| Compound | Space group | Case | Method | net μ_spin per cell [Bohr magnetons] | Maximum local spin moment [Bohr magnetons] |
|---|---|---|---|---|---|
| chalcopyrite CuGaSe2 | I-42d | Ti substituting for Ga, 1 in 8 | DFT (r2SCAN) | 1 | 0.867 |